DFT results

Fr3CeF6 (C2/m)
functional: r2SCAN+U
calculated E_g: 1.58 eV

Cs3Cd2MnBr9 (P-3m1)
functional: HSE06
calculated E_g: 2.07 eV

La(SeO3)2 (#15)
functional: HSE06
calculated E_g: 0.00 eV

Fe5O(PO4)3 (P21/m)
functional: HSE06
calculated E_g: 1.67 eV

Li2MnH5 (#31)
functional: HSE06
calculated E_g: 1.47 eV

Sr2Sn (#225)
functional: HSE06
calculated E_g: 0.91 eV

La4TiO4Se4 (#12)
functional: HSE06
calculated E_g: 1.48 eV

CaSb2Te4 (#166)
functional: HSE06
calculated E_g: 0.87 eV

KAtCl4 (#140)
functional: HSE06
calculated E_g: 3.31 eV

Fr2VI6 (R-3m)
functional: HSE06
calculated E_g: 0.82 eV

Y2Se3 (#12)
functional: HSE06
calculated E_g: 1.97 eV

Sr3Bi2Te2S4 (#166)
functional: r2SCAN+rVV10
calculated E_g: 1.32 eV

Tb2SiO4Se (#57)
functional: HSE06
remark: 4f levels left out
calculated E_g: 3.71 eV

Na3CeY3Se8 (#166)
functional: HSE06
calculated E_g: 2.04 eV

NaLa2RuO6 (P21/c)
functional: HSE06
calculated E_g: 2.73 eV

K2Na2HgAs2 (#166)
functional: HSE06
calculated E_g: 1.35 eV

Sr2ScAu4Ga3 (#115)
functional: r2SCAN
calculated E_g: 0.00 eV

CaPd3Si2 (P6/mmm)
functional: HSE06
calculated E_g: 0.00 eV

Pt13Cu3 (#38)
functional: r2SCAN
calculated E_g: 0.00 eV

Li4YSbO6 (#5)
functional: HSE06
calculated E_g: 5.17 eV

C14H21NO2S (#1)
functional: HSE06
calculated E_g: 4.99 eV

Cs2Cu3PuCl12 (#12)
functional: r2SCAN+U+rVV10
calculated E_g: 0.64 eV

ThSc4Mg3 (#123)
functional: r2SCAN
calculated E_g: 0.00 eV

HgSbAs (R3m)
functional: HSE06
calculated E_g: 0.00 eV